Calculated properties

When the reaction H2* + Cl* → HCl* + H* on Rh(111) precovered with 4.0 Cl per nm² (in-plane cell area 1.01 nm²) is calculated with harmonic transition-state theory on optB88-vdW//rev-vdW-DF2 (remark: the same calculation in rev-vdW-DF2 missed its lab check on clean surfaces' barriers; a stray imaginary mode, so a lower structure may lie near; DFT didn't follow the whole path), the lg(k_f/s⁻¹) at 200 °C, site-normalised, unit coverages is 6.6, the lg(k_f/s⁻¹) at 300 °C, site-normalised, unit coverages is 7.9 and the lg(k_f/s⁻¹) at 400 °C, site-normalised, unit coverages is 8.8.
We ran harmonic transition-state theory on optB88-vdW//rev-vdW-DF2 on SiI3OC(CH3)(CHC(CH3)(O))_ad → acac_ad + SiI3_ad on NiSi2(111) (Si termination) (acac: acetylacetonate) (remark: the same calculation in rev-vdW-DF2 missed its lab check on barriers; a lower, chelated state may have been missed; only an estimate, as no saddle converged) and found that its log10 of the forward rate constant in s⁻¹ at 200 °C is 6.6, its log10 of the forward rate constant in s⁻¹ at 300 °C is 7.8 and its log10 of the forward rate constant in s⁻¹ at 400 °C is 8.7.
We ran harmonic transition-state theory on rev-vdW-DF2 on c-[C(C(C)(CH2))CCHC(CH3)(O)CHCH]* → c-[C(C(C)(CH2))CCC(CH3)(O)CHCH]* + H* on Ru(10-11) (remark: this method missed its lab check on barriers) and found that its log10 of the forward rate constant in s⁻¹ at 200 °C is 8.2, its log10 of the forward rate constant in s⁻¹ at 300 °C is 9.1, its log10 of the forward rate constant in s⁻¹ at 400 °C is 9.8 and its log10 of the reverse rate constant in s⁻¹ at 300 °C, per site at unit coverages is 7.0.
When HF_ads → F_ads + H_ads on the (110) surface of molybdenum is calculated with harmonic transition-state theory on rev-vdW-DF2 (remark: this method missed its lab check on barriers), the log10 of the forward rate constant in s⁻¹ at 200 °C is 12.2, the log10 of the forward rate constant in s⁻¹ at 300 °C is 12.2, the log10 of the forward rate constant in s⁻¹ at 400 °C is 12.2, the log10 of the reverse rate constant in s⁻¹ at 300 °C, per site at unit coverages is -1.6 and the log10 γ at 300 °C, γ = reaction probability per gas-surface collision is -0.1.